1. monoclinic HfO$_2$ [P2$_1$/c], Ta$_\text{Hf}$-Lu$_\text{Hf}$ associate, charge-state-specific ground-state geometry: HSEsol (remark: the supercell may bias an open shell's anisotropy; not checked against measurements) lowest eigenvalue of the elastic dipole tensor in charge state +1, with the Fermi level at the VBM (positive for lattice expansion) -0.3 eV, middle of the three eigenvalues of the elastic dipole P, charge state q = +1, Fermi level pinned at the VBM, P > 0 for expansion 0.9 eV, P$_1$ in the +1 charge state for E$_F$ = E$_v$ (elastic dipole principal values ordered P$_1$ ≥ P$_2$ ≥ P$_3$, positive for dilatation of the crystal) 2.6 eV
2. rutile SnO$_2$ [P4$_2$/mnm], point defect Ru$_\text{i}$, lowest-energy structure on the migration pathway: DFT-HSE06 (remark: a rival form or path lies close; the supercell may bias an open shell's anisotropy; not checked against measurements) lowest eigenvalue of the elastic dipole tensor in charge state +2, with the Fermi level at the VBM (positive for lattice expansion) 7.3 eV, middle of the three eigenvalues of the elastic dipole P, charge state q = +2, Fermi level pinned at the VBM, P > 0 for expansion 7.4 eV, P$_1$ in the +2 charge state for E$_F$ = E$_v$ (elastic dipole principal values ordered P$_1$ ≥ P$_2$ ≥ P$_3$, positive for dilatation of the crystal) 22.0 eV
3. quartz (SiO$_2$) [P3$_2$21], Ga$_\text{Si}$-C$_\text{O}$ associate, charge-state-specific ground-state geometry: DD-r2SCAN (remark: the supercell may bias an open shell's anisotropy; not checked against measurements) lowest principal elastic dipole moment at charge 0 (positive sign: defect expands the lattice) -15.7 eV, middle principal value of the elastic dipole tensor P$_{ij}$ at q = 0 (positive = expands the crystal) 0.9 eV, largest principal value of the elastic dipole tensor in charge state 0 (positive for lattice expansion) 16.5 eV
4. alpha-GaN, H$_\text{i}$-Li$_\text{Ga}$ associate, charge-state-specific ground-state geometry: DFT-HSE06 (remark: not checked against measurements) lowest eigenvalue of the elastic dipole tensor in charge state -1, with the Fermi level at the VBM (positive for lattice expansion) 3.7 eV, middle of the three eigenvalues of the elastic dipole P, charge state q = -1, Fermi level pinned at the VBM, P > 0 for expansion 3.7 eV, P$_1$ in the -1 charge state for E$_F$ = E$_v$ (elastic dipole principal values ordered P$_1$ ≥ P$_2$ ≥ P$_3$, positive for dilatation of the crystal) 6.5 eV
5. diamond cubic Si [Fd-3m], Se on Si's site next to Se on Si's site, in its lowest form at each charge: DFT-HSE06 lowest eigenvalue of the elastic dipole tensor in charge state +1, with the Fermi level at the VBM (positive for lattice expansion) 2.8 eV, middle of the three eigenvalues of the elastic dipole P, charge state q = +1, Fermi level pinned at the VBM, P > 0 for expansion 2.8 eV, P$_1$ in the +1 charge state for E$_F$ = E$_v$ (elastic dipole principal values ordered P$_1$ ≥ P$_2$ ≥ P$_3$, positive for dilatation of the crystal) 13.3 eV
6. α-Al$_2$O$_3$, V$_\text{O}$-Zn$_\text{Al}$ associate, charge-state-specific ground-state geometry: DFT-HSE06 (remark: the supercell may bias an open shell's anisotropy; not checked against measurements) lowest principal elastic dipole moment at charge 0 (positive sign: defect expands the lattice) 2.3 eV, middle principal value of the elastic dipole tensor P$_{ij}$ at q = 0 (positive = expands the crystal) 5.0 eV, largest principal value of the elastic dipole tensor in charge state 0 (positive for lattice expansion) 9.4 eV
7. 4H-SiC, defect pair of a vanadium dopant on a silicon site and a sulfur dopant on a carbon site, charge-state-specific ground-state geometry: DFT-r2SCAN (remark: not checked against measurements) lowest eigenvalue of the elastic dipole tensor in charge state +2, with the Fermi level at the VBM (positive for lattice expansion) 0.9 eV, middle of the three eigenvalues of the elastic dipole P, charge state q = +2, Fermi level pinned at the VBM, P > 0 for expansion 24.4 eV, P$_1$ in the +2 charge state for E$_F$ = E$_v$ (elastic dipole principal values ordered P$_1$ ≥ P$_2$ ≥ P$_3$, positive for dilatation of the crystal) 24.8 eV
8. A-type La$_2$O$_3$, Y$_\text{La}$-Y$_\text{La}$ associate, charge-state-specific ground-state geometry: DFT-HSE06 (remark: the supercell may bias an open shell's anisotropy; not checked against measurements) lowest eigenvalue of the elastic dipole tensor in charge state -1, with the Fermi level at the VBM (positive for lattice expansion) -8.9 eV, middle of the three eigenvalues of the elastic dipole P, charge state q = -1, Fermi level pinned at the VBM, P > 0 for expansion -8.1 eV, P$_1$ in the -1 charge state for E$_F$ = E$_v$ (elastic dipole principal values ordered P$_1$ ≥ P$_2$ ≥ P$_3$, positive for dilatation of the crystal) -6.9 eV
9. monoclinic ZrO$_2$ [P2$_1$/c], N$_\text{O}$-Mg$_\text{Zr}$ associate, charge-state-specific ground-state geometry: DFT-r2SCAN (remark: the supercell may bias an open shell's anisotropy; not checked against measurements) lowest eigenvalue of the elastic dipole tensor in charge state +2, with the Fermi level at the VBM (positive for lattice expansion) 1.7 eV, middle of the three eigenvalues of the elastic dipole P, charge state q = +2, Fermi level pinned at the VBM, P > 0 for expansion 7.3 eV, P$_1$ in the +2 charge state for E$_F$ = E$_v$ (elastic dipole principal values ordered P$_1$ ≥ P$_2$ ≥ P$_3$, positive for dilatation of the crystal) 9.2 eV
10. wurtzite AlN, Li$_\text{Al}$-Ca$_\text{Al}$ associate, charge-state-specific ground-state geometry: DFT-r2SCAN (remark: not checked against measurements) lowest principal elastic dipole moment at charge 0 (positive sign: defect expands the lattice) 7.9 eV, middle principal value of the elastic dipole tensor P$_{ij}$ at q = 0 (positive = expands the crystal) 19.1 eV, largest principal value of the elastic dipole tensor in charge state 0 (positive for lattice expansion) 27.1 eV
11. zinc-blende GaAs [F$\bar{4}$3m], Si$_\text{As}$-Ga$_\text{As}$ associate, charge-state-specific ground-state geometry: DFT-HSE06 lowest eigenvalue of the elastic dipole tensor in charge state -1, with the Fermi level at the VBM (positive for lattice expansion) -2.9 eV, middle of the three eigenvalues of the elastic dipole P, charge state q = -1, Fermi level pinned at the VBM, P > 0 for expansion 5.9 eV, P$_1$ in the -1 charge state for E$_F$ = E$_v$ (elastic dipole principal values ordered P$_1$ ≥ P$_2$ ≥ P$_3$, positive for dilatation of the crystal) 6.4 eV
12. α-quartz GeO$_2$ [P3$_1$21], point defect Al$_\text{i}$, lowest-energy structure on the migration pathway: DFT-PBEsol (remark: not checked against measurements) lowest eigenvalue of the elastic dipole tensor in charge state +1, with the Fermi level at the VBM (positive for lattice expansion) 5.0 eV, middle of the three eigenvalues of the elastic dipole P, charge state q = +1, Fermi level pinned at the VBM, P > 0 for expansion 5.3 eV, P$_1$ in the +1 charge state for E$_F$ = E$_v$ (elastic dipole principal values ordered P$_1$ ≥ P$_2$ ≥ P$_3$, positive for dilatation of the crystal) 8.0 eV